Computed values

gaseous Zn(NiPr2), name: (diisopropylamido)zinc / G0W0@ωB97X-D3(BJ)//ωB97X-D3(BJ) (remark: not checked against measurements) / IE of occupied level 1, numbered from the top with degenerate levels merged: 7.5 eV / IE of occupied level 2, numbered from the top with degenerate levels merged: 7.6 eV / IE of occupied level 3, numbered from the top with degenerate levels merged: 10.6 eV / IE of occupied level 4, numbered from the top with degenerate levels merged: 11.1 eV / IE of occupied level 5, numbered from the top with degenerate levels merged: 11.7 eV / IE of occupied level 6, numbered from the top with degenerate levels merged: 12.0 eV
gaseous TeOF, name: fluorooxotellurium / G0W0@ωB97X-D3(BJ)//ωB97X-D3(BJ) (remark: not checked against measurements) / IE of occupied level 1, numbered from the top with degenerate levels merged: 9.4 eV / IE of occupied level 2, numbered from the top with degenerate levels merged: 11.5 eV / IE of occupied level 3, numbered from the top with degenerate levels merged: 11.5 eV / IE of occupied level 4, numbered from the top with degenerate levels merged: 11.8 eV / IE of occupied level 5, numbered from the top with degenerate levels merged: 12.6 eV / IE of occupied level 6, numbered from the top with degenerate levels merged: 13.0 eV
gaseous Mo(NMe2)3, name: tris(dimethylamido)molybdenum / G0W0@ωB97X-D3(BJ)//ωB97X-D3(BJ) (remark: not checked against measurements) / IE of occupied level 1, numbered from the top with degenerate levels merged: 7.3 eV / IE of occupied level 2, numbered from the top with degenerate levels merged: 7.4 eV / IE of occupied level 3, numbered from the top with degenerate levels merged: 7.5 eV / IE of occupied level 4, numbered from the top with degenerate levels merged: 7.7 eV / IE of occupied level 5, numbered from the top with degenerate levels merged: 8.4 eV / IE of occupied level 6, numbered from the top with degenerate levels merged: 11.1 eV
gaseous CoF2(OH), name: difluoro(hydroxo)cobalt / G0W0@ωB97X-D3(BJ)//ωB97X-D3(BJ) (remark: not checked against measurements) / IE of occupied level 1, numbered from the top with degenerate levels merged: 12.6 eV / IE of occupied level 2, numbered from the top with degenerate levels merged: 12.9 eV / IE of occupied level 3, numbered from the top with degenerate levels merged: 12.9 eV / IE of occupied level 4, numbered from the top with degenerate levels merged: 13.1 eV / IE of occupied level 5, numbered from the top with degenerate levels merged: 13.3 eV / IE of occupied level 6, numbered from the top with degenerate levels merged: 13.6 eV
gaseous RhF, name: rhodium monofluoride / G0W0@ωB97X-D3(BJ)//ωB97X-D3(BJ) (remark: not checked against measurements) / IE of occupied level 1, numbered from the top with degenerate levels merged: 9.0 eV / IE of occupied level 2, numbered from the top with degenerate levels merged: 9.2 eV / IE of occupied level 3, numbered from the top with degenerate levels merged: 9.6 eV / IE of occupied level 4, numbered from the top with degenerate levels merged: 10.0 eV / IE of occupied level 5, numbered from the top with degenerate levels merged: 10.3 eV / IE of occupied level 6, numbered from the top with degenerate levels merged: 10.5 eV
gaseous BF3(NHMe2), name: (dimethylamine)trifluoroboron / G0W0@ωB97X-D3(BJ)//ωB97X-D3(BJ) / IE of occupied level 1, numbered from the top with degenerate levels merged: 12.7 eV / IE of occupied level 2, numbered from the top with degenerate levels merged: 13.6 eV / IE of occupied level 3, numbered from the top with degenerate levels merged: 14.1 eV / IE of occupied level 4, numbered from the top with degenerate levels merged: 14.7 eV / IE of occupied level 5, numbered from the top with degenerate levels merged: 14.7 eV / IE of occupied level 6, numbered from the top with degenerate levels merged: 14.9 eV
gaseous ZrCl4(NMe3), name: tetrachloro(trimethylamine)zirconium / G0W0@ωB97X-D3(BJ)//ωB97X-D3(BJ) (remark: not checked against measurements) / IE of occupied level 1, numbered from the top with degenerate levels merged: 11.0 eV / IE of occupied level 2, numbered from the top with degenerate levels merged: 11.0 eV / IE of occupied level 3, numbered from the top with degenerate levels merged: 11.6 eV / IE of occupied level 4, numbered from the top with degenerate levels merged: 12.0 eV / IE of occupied level 5, numbered from the top with degenerate levels merged: 12.4 eV / IE of occupied level 6, numbered from the top with degenerate levels merged: 12.8 eV
gaseous AlMe2(nBu), name: butyldimethylaluminium / G0W0@ωB97X-D3(BJ)//ωB97X-D3(BJ) / IE of occupied level 1, numbered from the top with degenerate levels merged: 9.4 eV
gaseous Mn(CO)4, name: tetracarbonylmanganese / G0W0@ωB97X-D3(BJ)//ωB97X-D3(BJ) (remark: not checked against measurements; a ground state's spin is unsure) / IE of occupied level 1, numbered from the top with degenerate levels merged: 7.1 eV / IE of occupied level 2, numbered from the top with degenerate levels merged: 7.7 eV / IE of occupied level 3, numbered from the top with degenerate levels merged: 8.1 eV / IE of occupied level 4, numbered from the top with degenerate levels merged: 8.7 eV / IE of occupied level 5, numbered from the top with degenerate levels merged: 14.2 eV / IE of occupied level 6, numbered from the top with degenerate levels merged: 14.6 eV
gaseous SeF5, name: selenium pentafluoride / G0W0@ωB97X-D3(BJ)//ωB97X-D3(BJ) (remark: not checked against measurements) / IE of occupied level 1, numbered from the top with degenerate levels merged: 12.4 eV / IE of occupied level 2, numbered from the top with degenerate levels merged: 15.4 eV / IE of occupied level 3, numbered from the top with degenerate levels merged: 15.9 eV / IE of occupied level 4, numbered from the top with degenerate levels merged: 16.2 eV / IE of occupied level 5, numbered from the top with degenerate levels merged: 16.7 eV / IE of occupied level 6, numbered from the top with degenerate levels merged: 17.2 eV
gaseous GaMe(NH2), name: amido(methyl)gallium / G0W0@ωB97X-D3(BJ)//ωB97X-D3(BJ) (remark: not checked against measurements) / IE of occupied level 1, numbered from the top with degenerate levels merged: 7.5 eV / IE of occupied level 2, numbered from the top with degenerate levels merged: 9.6 eV / IE of occupied level 3, numbered from the top with degenerate levels merged: 10.7 eV / IE of occupied level 4, numbered from the top with degenerate levels merged: 11.4 eV / IE of occupied level 5, numbered from the top with degenerate levels merged: 14.1 eV / IE of occupied level 6, numbered from the top with degenerate levels merged: 14.5 eV
gaseous HfCp2Cl2, name: dichlorobis(cyclopentadienyl)hafnium / G0W0@ωB97X-D3(BJ)//ωB97X-D3(BJ) (remark: not checked against measurements) / IE of occupied level 1, numbered from the top with degenerate levels merged: 8.7 eV / IE of occupied level 2, numbered from the top with degenerate levels merged: 9.3 eV / IE of occupied level 3, numbered from the top with degenerate levels merged: 10.1 eV / IE of occupied level 4, numbered from the top with degenerate levels merged: 10.6 eV / IE of occupied level 5, numbered from the top with degenerate levels merged: 11.2 eV / IE of occupied level 6, numbered from the top with degenerate levels merged: 11.7 eV